DFT results

| Formula | Case | Functional | Remark | Initial-state O 1s binding-energy shift (relative to its element's mean in the defect-free film) [eV] | Initial-state O 1s binding-energy shift (relative to the same atom without the defect) [eV] |
|---|---|---|---|---|---|
| InGaZnO4 with an amorphous structure | O atom (bonded to 1 In, 1 Ga and 2 Zn; 3.70 Å from the defect) at an O vacancy with one H 4.0 Å away (charge -1; as H on metal; the missing O was bonded to 1 In, 1 Ga and 1 Zn; the metals nearest to the vacant site are Ga at 1.4 Å, In at 1.7 Å, Zn at 2.2 Å, Zn at 3.3 Å and In at 3.5 Å) | DFT (r2SCAN) | not checked against measurements; a learned potential made the glass; metals trap two of the electrons, and in HSE06 such forms are almost never as stable as charge +1; without the cell's charged background, about 0.2 eV higher per unit of positive charge; with the core hole its sign may differ | 0.40 | -0.19 |
| non-crystalline In–Ga–Zn oxide with [In]:[Ga]:[Zn] = 3:2:1 | O atom (bonded to 2 In, 1 Ga and 1 Zn; 3.07 Å from the defect) at an O vacancy (charge 0; the missing O was bonded to 1 In, 1 Ga and 1 Zn; nearest metals Zn at 2.1 Å, In at 2.3 Å, Ga at 2.5 Å, Ga at 2.6 Å and Zn at 3.2 Å) | DFT (r2SCAN) | not checked against measurements; a learned potential made the glass; with the core hole its sign may differ | 0.06 | 0.09 |
| amorphous In-Ga oxide (In:Ga = 1:2) | O atom (bonded to 1 In and 2 Ga; 3.27 Å from the defect) at an O vacancy holding two H (charge 0; as two H on metals; the missing O was bonded to 3 Ga; nearest metals Ga at 1.9 Å, Ga at 2.3 Å, Ga at 2.4 Å, Ga at 2.9 Å and Ga at 3.0 Å) | DFT (r2SCAN) | not checked against measurements; a learned potential made the glass; with the core hole its sign may differ | -0.77 | 0.06 |
| amorphous In-Ga-Zn oxide (In:Ga:Zn = 3:1:2) | O atom (bonded to 1 In, 1 Ga and 1 Zn; 3.88 Å from the defect) at interstitial H (charge -1; as a hydroxyl; nearest metals Ga at 2.3 Å, In at 2.6 Å, In at 2.8 Å, In at 2.8 Å and Ga at 3.0 Å) | DFT (r2SCAN) | not checked against measurements; a learned potential made the glass; it may ionize in a larger cell; metals trap two of the electrons, and in HSE06 such forms are almost never as stable as charge +1; without the cell's charged background, about 0.2 eV higher per unit of positive charge; with the core hole its sign may differ | 0.30 | 0.16 |
| non-crystalline In-Zn oxide of metal composition In:Zn = 5:1 | O atom (bonded to 3 In and 1 Zn; 3.71 Å from the defect) at interstitial H (charge -1; as H on metal; nearest metals In at 1.9 Å, In at 2.0 Å, In at 2.8 Å, Zn at 3.0 Å and In at 3.2 Å) | DFT (r2SCAN) | not checked against measurements; a learned potential made the glass; usually not the lowest form at this charge; includes a lasting rearrangement of the glass; without the cell's charged background, about 0.2 eV higher per unit of positive charge; with the core hole its sign may differ | -0.25 | 0.00 |
| non-crystalline In–Ga–Zn oxide with [In]:[Ga]:[Zn] = 3:1:1 | O atom (bonded to 1 In and 2 Ga; 2.83 Å from the defect) at an O vacancy holding one H (charge -1; as H on metal; the missing O was bonded to 3 In and 1 Zn; nearest metals In at 2.0 Å, Zn at 2.2 Å, In at 2.3 Å, In at 2.3 Å and Ga at 3.0 Å) | DFT (r2SCAN) | not checked against measurements; a learned potential made the glass; it may ionize in a larger cell; metals trap two of the electrons, and in HSE06 such forms are almost never as stable as charge +1; includes a lasting rearrangement of the glass; without the cell's charged background, about 0.2 eV higher per unit of positive charge; with the core hole its sign may differ | 0.01 | 0.31 |
| non-crystalline In-Zn oxide of metal composition In:Zn = 1:3 | O atom (bonded to 3 Zn; 3.10 Å from the defect) at an O vacancy with one H 3.4 Å away (charge -1; as H on metal; the missing O was bonded to 4 Zn; the metals nearest to the vacant site are In at 1.8 Å, Zn at 1.9 Å, Zn at 1.9 Å, Zn at 2.7 Å and Zn at 3.1 Å) | DFT (r2SCAN) | not checked against measurements; a learned potential made the glass; it may ionize in a larger cell; metals trap two of the electrons, and in HSE06 such forms are almost never as stable as charge +1; without the cell's charged background, about 0.2 eV higher per unit of positive charge; with the core hole its sign may differ | -0.05 | 0.20 |
| amorphous Ga-Zn oxide (Ga:Zn = 5:1) | O atom (bonded to 3 Ga; 2.81 Å from the defect) at an O vacancy with one H 2.2 Å away (charge -1; as H on metal; the missing O was bonded to 2 Ga and 1 Zn; the metals nearest to the vacant site are Ga at 1.4 Å, Ga at 1.6 Å, Zn at 2.4 Å, Ga at 2.7 Å and Zn at 3.1 Å) | DFT (r2SCAN) | not checked against measurements; a learned potential made the glass; metals trap two of the electrons; without the cell's charged background, about 0.2 eV higher per unit of positive charge; with the core hole its sign may differ | 0.04 | -0.19 |